PtPdSi [F-43m], on the lattice of PtNiSi by r²SCAN → lowest Γ-point phonon frequency excluding acoustic modes (imaginary reported as negative) 223.9 cm⁻¹
Bi2Te3, two-dimensional structure by PET-OMat-S (machine-learned potential) → lowest Γ-point phonon frequency excluding acoustic modes (imaginary reported as negative) 33.54 cm⁻¹
NaAuSe [Cmme] by SevenNet-l3i5 (machine-learned potential) → lowest Γ-point phonon frequency excluding acoustic modes (imaginary reported as negative) -81.86 cm⁻¹
NiAl7 [I4/mmm], +1.2% biaxial strain in the (001) plane by MEAM (force field) → lowest Γ-point phonon frequency excluding acoustic modes (imaginary reported as negative) 128.9 cm⁻¹
ZrGeSi4N8 [R3m] by PET-OMAD-S (machine-learned potential) → lowest Γ-point phonon frequency excluding acoustic modes (imaginary reported as negative) 127.1 cm⁻¹
BeCd3Hg3S7 [R3m] by PET-OMat-S (machine-learned potential) → lowest Γ-point phonon frequency excluding acoustic modes (imaginary reported as negative) 17.73 cm⁻¹
cubic SrTiO3 [Pm-3m], +1.5% biaxial strain in the (001) plane by rigid-ion Morse (force field) → lowest Γ-point phonon frequency excluding acoustic modes (imaginary reported as negative) 162.0 cm⁻¹
GeSSe [P3m1], -1.6% biaxial strain in the (0001) plane by PBE+D3 → lowest Γ-point phonon frequency excluding acoustic modes (imaginary reported as negative) 110.7 cm⁻¹
Y2ScAlO6 [P-6m2], -0.5% biaxial strain in the (0001) plane by GGA-PBEsol → lowest Γ-point phonon frequency excluding acoustic modes (imaginary reported as negative) 101.2 cm⁻¹
InGa3N4 [Pm], +1% uniaxial strain along [010] by GGA-PBE → lowest Γ-point phonon frequency excluding acoustic modes (imaginary reported as negative) 104.2 cm⁻¹
HgZnO2 [P3m1] by MACE-MPA-0 (machine-learned potential) → lowest Γ-point phonon frequency excluding acoustic modes (imaginary reported as negative) 34.64 cm⁻¹
Hf2Co3Pt3B2 [P4mm] by MACE-MPA-0 (machine-learned potential) → lowest Γ-point phonon frequency excluding acoustic modes (imaginary reported as negative) -27.33 cm⁻¹